| Compound | Symmetry | Theory | E above hull [meV atom⁻¹] | Cohesion energy [eV per atom] | ρ_calc [g/cm³] |
|---|---|---|---|---|---|
| Rb2LiScBr6 | Fm-3m | r²SCAN+rVV10 | 0.0 | 3.60 | 3.90 |